Calculated properties

PtSnSe [#29], selenium-site chlorine (Cl_Se) by r2SCAN with HSE06 band edges (remark: further charges may be stable) → (0/+1) charge transition level above the VBM 0.64 eV, (0/+1) charge transition level below the CBM 0.00 eV
YAG (Y3Al5O12) [Ia-3d], Mg on Y's site by DD-RSH-CAM → (+2/+3) charge transition level above the VBM 1.27 eV, (+2/+3) charge transition level below the CBM 6.88 eV, (+1/+2) charge transition level above the VBM 1.52 eV, (+1/+2) charge transition level below the CBM 6.63 eV, (0/+1) charge transition level above the VBM 1.87 eV, (0/+1) charge transition level below the CBM 6.27 eV
chalcopyrite AgInS2 [I-42d], Fe on In's site by r2SCAN with HSE06 band edges → (-1/0) charge transition level above the VBM 1.39 eV, (-1/0) charge transition level below the CBM 0.08 eV
bismuth(III) oxide [#114], oxygen-site nitrogen (N_O), 4d site at (0, 0.5, 0.4) by HSE06 hybrid DFT → (+2/+3) charge transition level above the VBM 0.62 eV, (+2/+3) charge transition level below the CBM 2.06 eV
anti-ReO3 copper(I) nitride, interstitial lithium (Li_i) by r2SCAN with HSE06 band edges → (0/+1) charge transition level above the VBM 0.85 eV, (0/+1) charge transition level below the CBM 0.02 eV
Ca8AsP3I4 [#166], phosphorus-site carbon (C_P) by HSE06 hybrid DFT → (0/+1) charge transition level above the VBM 0.42 eV, (0/+1) charge transition level below the CBM 1.85 eV, (-1/0) charge transition level above the VBM 1.14 eV, (-1/0) charge transition level below the CBM 1.13 eV
m-zirconium dioxide, magnesium–yttrium defect pair (Mg_Zr–Y_Zr) by PBE0 (remark: the host may rearrange around Mg_Zr–Y_Zr(+2); the host may rearrange around Mg_Zr–Y_Zr(+1)) → (+1/+2) charge transition level above the VBM 0.60 eV
BiInTeS2 [#11], indium-site nickel (Ni_In) by r2SCAN+rVV10 with HSE06 band edges (remark: further charges may be stable) → (+1/+3) charge transition level above the VBM 0.25 eV, (+1/+3) charge transition level below the CBM 1.36 eV, (-1/+1) charge transition level above the VBM 0.85 eV, (-1/+1) charge transition level below the CBM 0.76 eV, (-2/-1) charge transition level above the VBM 1.58 eV, (-2/-1) charge transition level below the CBM 0.03 eV
ilmenite-type zinc metagermanate, zinc vacancy defect (Vac_Zn) by r2SCAN with HSE06 band edges → (-1/+2) charge transition level above the VBM 1.22 eV, (-1/+2) charge transition level below the CBM 3.20 eV, (-2/-1) charge transition level above the VBM 1.55 eV, (-2/-1) charge transition level below the CBM 2.87 eV
Sr2CaWO6 [I4/m], La on Ca's site by HSE06 hybrid DFT (remark: further charges may be stable; The perfect crystal gains by a distortion that a defect or a carrier set off in another calculation, so it is probably unstable at 0 K, and these numbers are for the undistorted form) → (+1/+2) charge transition level above the VBM 1.30 eV, (+1/+2) charge transition level below the CBM 3.23 eV, (0/+1) charge transition level above the VBM 3.76 eV, (0/+1) charge transition level below the CBM 0.77 eV
diamond cubic silicon [#227], carbon–copper defect pair (C_Si–Cu_i) by r2SCAN meta-GGA (remark: the host may rearrange around C_Si–Cu_i(-1)) → (-1/+1) charge transition level above the VBM 0.71 eV
tetragonal PbTiO3 [P4mm], interstitial Cr by HSE06 hybrid DFT (remark: further charges may be stable) → (+3/+6) charge transition level above the VBM 0.19 eV, (+3/+6) charge transition level below the CBM 2.93 eV, (+2/+3) charge transition level above the VBM 0.76 eV, (+2/+3) charge transition level below the CBM 2.36 eV
Cd2GeSiP4 [#82], phosphorus vacancy defect (Vac_P) by r2SCAN with HSE06 band edges → (0/+1) charge transition level above the VBM 0.81 eV, (0/+1) charge transition level below the CBM 1.27 eV, (-1/0) charge transition level above the VBM 0.87 eV, (-1/0) charge transition level below the CBM 1.22 eV, (-2/-1) charge transition level above the VBM 1.90 eV, (-2/-1) charge transition level below the CBM 0.18 eV
Lu2Si2O7 [C2/m], Si vacancy by r2SCAN with HSE06 band edges → (-1/0) charge transition level above the VBM 2.73 eV, (-1/0) charge transition level below the CBM 3.81 eV, (-2/-1) charge transition level above the VBM 3.06 eV, (-2/-1) charge transition level below the CBM 3.48 eV, (-4/-2) charge transition level above the VBM 3.95 eV, (-4/-2) charge transition level below the CBM 2.59 eV
AlVO4 [P-1], V vacancy, site 2i at 0.0 0.5 0.76 by r2SCAN with HSE06 band edges (remark: further charges may be stable) → (0/+1) charge transition level above the VBM 2.42 eV, (0/+1) charge transition level below the CBM 2.29 eV, (-1/0) charge transition level above the VBM 2.72 eV, (-1/0) charge transition level below the CBM 1.99 eV, (-3/-1) charge transition level above the VBM 3.68 eV, (-3/-1) charge transition level below the CBM 1.03 eV
hexagonal lanthana, oxygen-site nitrogen (N_O) by HSE06 hybrid DFT (remark: the host may rearrange around N_O(+5); N_O(+5) may not be converged; N_O(+4) may not be converged) → (+4/+5) charge transition level above the VBM 1.08 eV, (+4/+5) charge transition level below the CBM 4.23 eV